Computed values

At the MACE-MPA-0 (machine-learned potential) level, Zr2CSb [P63/mmc] shows a volume of 17.8 Å^3/atom.
At the r2SCAN+D3(BJ)-ATM level, MgBi4O8 [P-1] shows a volume of 15.1 Å^3/atom.
At the AM05 level, trigonal LiLaTe₂ [P3̄m1, no. 164] shows a volume of 31.0 Å^3/atom.
At the SOGGA level, cubic NbNiCo₄ [F4̄3m, no. 216] shows a volume of 11.3 Å^3/atom.
According to PBEsol, tetragonal ZrTiSn [P4/nmm, no. 129] has a volume of 20.3 Å^3/atom.
According to HSE06+D3(BJ), trigonal ScGeTe₃ [P3̄1m, no. 162] has a volume of 28.9 Å^3/atom.
At the PET-OMat-S (machine-learned potential) level, tetragonal Pt₃Ni₂Au [P4/mmm, no. 123] shows a volume of 14.5 Å^3/atom.
According to r2SCAN, CuCdZnO3 [P-3m1] has a volume of 10.6 Å^3/atom.